Computed values

formula & system & theory & remark & vacuum work function [eV] \\
\hline
TiSSe & 2D form & PBE & doubtful & 5.5 \\
Hf2SSe2Te & sheet, +1.6% biaxial strain in its plane & PBE & - & 4.9 \\
SnSeTe & 2D form & HSE06 & doubtful: this k-mesh is coarse for a metal & 5.6 \\
CoPd$_5$I$_2$ & 2D form & PBEsol & - & 4.3 \\
TiVTe$_4$ & 2D form & PBEsol & - & 4.8 \\
TaVNb$_2$S$_8$ & 2D form & WC & - & 5.5 \\
Ga$_2$STe$_2$ & 2D form, on the lattice of Sb2STe2 & PBE+D3(BJ) & doubtful & 6.0 \\
GeSSe & 2D form & LDA & doubtful & 6.0 \\
cupric oxide & 2D form, on the lattice of SnO & PBE & - & 4.8 \\
CuNiO$_4$ & 2D form & rVV10+U & - & 8.0 \\
NbSnSe4 & sheet & PBEsol & - & 5.4 \\
silicon & 2D form & PBEsol & - & 4.6 \\
NbWTe4 & two-dimensional structure, uniaxially strained in-plane by +3%, normal to a shortest lattice vector & PBEsol & - & 5.0 \\
HfVS$_4$ & 2D form, +0.8% uniaxial strain in its plane, at right angles to a shortest lattice vector & PBEsol & - & 5.8 \\
MoReSe$_4$ & 2D form & LDA & - & 4.5 \\
TaTiS$_2$Se$_2$ & 2D form & PW91 & - & 5.7 \\
VSeTe & 2D form & LDA & doubtful & 5.5 \\
TaVS$_2$Se$_2$ & 2D form, on the lattice of TaNbS2Se2 & PBE & - & 5.2 \\
Mo2ReS3Se3 & two-dimensional structure, biaxial in-plane strain ε = +2% & WC & doubtful & 4.1 \\
Hf$_3$TiSe$_8$ & 2D form & LDA & doubtful & 5.5 \\
ferrous chloride & 2D form, on the lattice of FeBr2 & MS2 & - & 5.7 \\
NbWS$_2$Se$_2$ & 2D form, +0.75% biaxial strain in its plane & PBE & doubtful & 5.3 \\
TiReS$_3$Se & 2D form & r²SCAN & doubtful & 5.7 \\
Ni2SeTe & sheet & PBEsol & doubtful & 5.0 \\
ZrSeTe & 2D form & PBE & doubtful & 4.9 \\
FeTaSe$_4$ & 2D form, +1.2% uniaxial strain along a shortest lattice vector & PBE & - & 4.8 \\
vanadium disulfide & 2D form & PBEsol & - & 5.9 \\
HfNbSe4 & sheet & MS2 & - & 5.1 \\
titanium diselenide & 2D form, +2.4% biaxial strain in its plane & PW91 & - & 5.4 \\
ZrSnSSe$_3$ & 2D form & rSCAN & - & 6.3 \\
HfTi2Se6 & sheet, +2.4% uniaxial strain in its plane, at right angles to a shortest lattice vector, other dimensions held & PBEsol & - & 5.3 \\
CuTe & sheet & r²SCAN & - & 4.7 \\